Calculated properties

intermetallic TiNb3Co7Cu (Cm, #8), neutral Nb vacancy (next to 9 Co, 3 Cu, 3 Nb and 1 Ti), pure-element reservoirs, 36-atom supercell | PET-OMat-S (machine-learned potential) | formation energy: 2.35 eV
Y3PtAuAgIn3 (P3, #143), neutral native Y interstitial, pure-element reservoirs, 27-atom supercell | GGA-PBEsol | formation energy: 3.67 eV
In3Ga2As2Sb3 (Imm2, #44), neutral As vacancy (next to 4 Ga), pure-element reservoirs, 30-atom supercell | GGA-PBEsol | formation energy: 2.35 eV
hafnium cobalt nickel silicide Hf3Co2NiSi3 (P3m1, #156), neutral native Si interstitial, pure-element reservoirs, 36-atom supercell | GGA-PBEsol | formation energy: -1.17 eV
Ca2Au4InAl3 (P-4m2), neutral In-on-Au antisite (site 1 of 3), 30-atom cell, from the pure elements | HSE (remark: doubtful: it includes the strain energy of another functional's geometry) | formation energy: 0.95 eV
YNiCuSi2 (I-4m2), neutral Cu interstitial, 25-atom cell, from the pure elements | mBEEF (remark: doubtful: it includes the strain energy of another functional's geometry) | formation energy: 2.77 eV
lanthanum silver telluride La5AgTe8 (I-4, #82), neutral Te vacancy (site 1 of 2), pure-element reservoirs, 28-atom supercell | HSE (remark: doubtful: it includes the strain energy of another functional's geometry) | formation energy: 2.76 eV
Cd5ZnS2Se4 (Cm, #8), neutral native Zn interstitial, pure-element reservoirs, 36-atom supercell | PET-MAD-S 1.6 (machine-learned potential) | formation energy: 1.79 eV
hafnium tantalum molybdenum carbide Hf2Ta3Mo3C8 (P1, #1), neutral Mo vacancy (site 2 of 3), pure-element reservoirs, 32-atom supercell | r²SCAN | formation energy: 2.36 eV
gallium antimonide GaSb (P42/mnm, #136), neutral Ga on the Sb site, Ga-rich case, periodic cell with 32 atoms | PET-OMAD-S (machine-learned potential) | formation energy: 0.92 eV
indium gallium aluminum nitride In2GaAl2N5 (I-4m2, #119), neutral Al on the Ga site, pure-element reservoirs, 50-atom supercell | BEEF-vdW (remark: doubtful: it includes the strain energy of another functional's geometry) | formation energy: -1.89 eV
yttrium indium selenide YInSe3 (R-3, #148), neutral Se vacancy, pure-element reservoirs, 30-atom supercell | r²SCAN+D3(BJ) | formation energy: 2.59 eV
W2TiVO8 (Imm2), neutral O vacancy (site 2 of 4), 36-atom cell, from the pure elements | HSE (remark: doubtful: it includes the strain energy of another functional's geometry) | formation energy: 2.00 eV
intermetallic Pd5Au (C2/m, #12), neutral interstitial C atom, Au-rich case, periodic cell with 36 atoms | r²SCAN+SOC (remark: doubtful: it includes the strain energy of another functional's geometry) | formation energy: 0.77 eV
intermetallic CaPd2Ga3 (P6/mmm, #191), neutral native Ca interstitial, pure-element reservoirs, 36-atom supercell | HSE (remark: doubtful: it includes the strain energy of another functional's geometry) | formation energy: 2.02 eV
cobalt aluminum germanide Co2AlGe2 (P-3m1, #164), neutral Al vacancy, pure-element reservoirs, 30-atom supercell | r²SCAN (remark: doubtful: it includes the strain energy of another functional's geometry) | formation energy: 2.24 eV
intermetallic LaY4Al5 (P4/mmm, #123), neutral Y on the Al site (14-fold site), pure-element reservoirs, 40-atom supercell | GGA-PBEsol | formation energy: 1.60 eV
potassium gold iodide K5AuI4 (I4/mmm, #139), neutral interstitial Li atom, pure-element reservoirs, 30-atom supercell | SevenNet-0 (machine-learned potential) | formation energy: -0.46 eV
Ta3GeN (Cmcm), neutral Ge-on-N antisite, 30-atom cell, from the pure elements | r²SCAN | formation energy: 5.55 eV
WMn2Si (P4/mmm), neutral W vacancy, 32-atom cell, from the pure elements | rev-vdW-DF2 (remark: doubtful: it includes the strain energy of another functional's geometry) | formation energy: 2.64 eV
KIBr6 (P-1, #2), neutral Br vacancy (next to 1 I), pure-element reservoirs, 24-atom supercell | r²SCAN | formation energy: 0.99 eV
Mn2CoPtNi2Al2 (P-4m2, #115), neutral Mn on the Co site, pure-element reservoirs, 32-atom supercell | MACE-MPA-0 (machine-learned potential) | formation energy: 0.67 eV
intermetallic ScTiAl6 (P4/mmm, #123), neutral Al vacancy (next to 8 Al, 2 Sc and 2 Ti), pure-element reservoirs, 32-atom supercell | HSE (remark: doubtful: it includes the strain energy of another functional's geometry) | formation energy: 1.25 eV
SnGeSeTe (Pm, #6), neutral Se on the Te site, pure-element reservoirs, 32-atom supercell | HSE (remark: doubtful: it includes the strain energy of another functional's geometry) | formation energy: -0.29 eV
Na2CdGeO4 (I-4, #82), neutral Ge on the Na site (site 1 of 2), pure-element reservoirs, 40-atom supercell | SevenNet-l3i5+D3(BJ) (machine-learned potential) | formation energy: 2.49 eV
HgZn3STe3 (P3m1, #156), neutral Hg on the S site, pure-element reservoirs, 32-atom supercell | MACE-MPA-0 (machine-learned potential) | formation energy: 2.10 eV
CrCo7 (Fm-3m), neutral Cr-on-Co antisite (next to 10 Co and 2 Cr), 32-atom cell, Cr-rich | PET-OMat-S (machine-learned potential) | formation energy: 0.42 eV
tantalum niobium vanadium carbide Ta3NbV2C6 (P3m1, #156), neutral C vacancy (site 6 of 6), pure-element reservoirs, 48-atom supercell | MS-PBEl (remark: doubtful: it includes the strain energy of another functional's geometry) | formation energy: -0.18 eV
MgLa2Cu3Zn4 (P-4m2), neutral Cu-on-Zn antisite (site 1 of 3), 40-atom cell, from the pure elements | SevenNet-0 (machine-learned potential) | formation energy: 0.44 eV
Li2BaMnV2O8 (P-3, #147), neutral O vacancy (4-fold site), pure-element reservoirs, 42-atom supercell | HSE (remark: doubtful: it includes the strain energy of another functional's geometry) | formation energy: 5.14 eV
scandium hafnium titanium oxide Sc4HfTiO10 (Cm, #8), neutral Sc vacancy (site 3 of 4), pure-element reservoirs, 48-atom supercell | r²SCAN+D3(BJ) | formation energy: 15.23 eV
Ga8Te4Se3S (P1, #1), neutral Te vacancy (site 1 of 4), pure-element reservoirs, 32-atom supercell | PET-OMAD-S (machine-learned potential) (remark: doubtful: it includes the strain energy of another functional's geometry) | formation energy: 2.31 eV